Calculated properties

Within r2SCAN meta-GGA, a complex of scandium replacing zirconium and niobium replacing zirconium in monoclinic zirconia (most stable geometry for each charge state) (remark: not checked against measurements) is found to have a (−1/0) charge transition level above the VBM of 3.43 eV, a dε(0/-1)/dP, referenced to the VBM of 21 meV/GPa and a ∂(E$_{CBM}$ − ε(0/-1))/∂P of -21 meV/GPa.

gaseous VF5 in the saturated vapor over solid VF5 (chain structure, space group Pnma, 8 formula units per primitive cell) was studied in r²SCAN-D4//rev-vdW-DF2 (remark: the same calculation in rev-vdW-DF2 missed its lab check on differences between like compounds; melting and decomposition are ignored), where its equilibrium mole fraction at the temperature corresponding to a vapor pressure of 1 mmHg equals 1.

Within r2SCAN meta-GGA, argon in an interstitial position in hexagonal tantalum nitride (space group P$\bar{6}$2m, hexagonal) (Ar at its preferred site, with 4 Ta and 6 N in its coordination shell) (remark: rough, from a coarse k-mesh) is found to have a V$_{rel}$ of 16.9 Å^3.

The band of the Ga-O stretch of O bonded to Ga and W (mixed with the W-O stretch of O bonded to Ga and W; one mode per cell) at the reacting site after the step O-H* + O-WF5* → (O)2WF4* + HF (earlier: WF6 binds at O-H and loses F as HF) on a-InGaZnO$_{4}$ (6.9 OH/nm²) (simulation cell of 1.2 nm²) was studied in r²SCAN+rVV10 (remark: such values missed their lab check in r2SCAN+rVV10; one small patch, and a learned potential made the glass; the product may have lower forms), where its ν̃_harm equals 495 1/cm and its harmonic wavenumber after deuteration (H → D) equals 496 1/cm.

Within ωB97M-V/SMD//B3LYP-D4, the third transition state in the aqueous cleavage of the Si-Sb bond of SiF3-SbH2 (a cluster model of antimony-doped silicon) by HF2⁻ (3 further explicit waters, etchant at 1 mol/L, associative path; at this point: Si-Sb breaks) (remark: the vibrations don't confirm a saddle) is found to have a Wiberg bond order between the central Si and the leaving Sb of 0.13, an intrinsic atomic orbital partial charge on the central silicon atom of 2.05 e and an IAO charge on the leaving Sb of -0.50 e.

The O atom (of those within 4 Å) whose 1s level changes most at interstitial H (charge -1) in amorphous indium gallium zinc oxide with an atomic ratio of In:Ga:Zn = 2:1:1 was studied in HSE06 ΔSCF on r²SCAN geometries (remark: not checked against measurements; a learned potential made the glass; some sites aren't minima in HSE06; some sites include a lasting rearrangement of the glass; most sites probably have a lower form), where its 1-standard-deviation spread of the O 1s XPS chemical shift over 32 sites equals 0.40 eV.

a Ga vacancy near the interface of HfO2 on GaN(0001) (1.6 Å into the GaN from interface 2, the N face, (000-1), of GaN against HfO2, at a site bonded to 4 N) was studied in TASK (remark: one site in one model; a metastable level in HSE06; includes a wider rearrangement of the stack; not converged with the cell's size; the same calculation in HSE06 missed its lab check), where its trap energy E$_{T}$ − E$_{V}$ for the +3/+2 transition, with respect to the GaN valence band equals 0.51 eV, its trap energy E$_{T}$ − E$_{V}$ for the 0/-3 transition, with respect to the GaN valence band equals 1.84 eV, its trap energy E$_{T}$ − E$_{V}$ for the -1/-2 transition, with respect to the GaN valence band equals 2.58 eV and its trap energy E$_{T}$ − E$_{V}$ for the -2/-3 transition, with respect to the GaN valence band equals 1.02 eV.

The O atom (of those within 4 Å) whose 1s level changes most at an O vacancy (charge 0) in amorphous indium gallium zinc oxide with an atomic ratio of In:Ga:Zn = 1:1:4 was studied in r²SCAN ΔSCF (remark: not checked against measurements; a learned potential made the glass; some sites may ionize in a larger cell; some sites include a lasting rearrangement of the glass), where its O 1s XPS binding-energy shift from the element's average in the defect-free film (mean over the 3 sites with a bonding environment of 1 In, 1 Ga and 2 Zn) equals 0.10 eV and its avg. ΔBE(O 1s) (5 sites bonded to 4 Zn, vs. mean O BE of the defect-free film) equals -0.02 eV.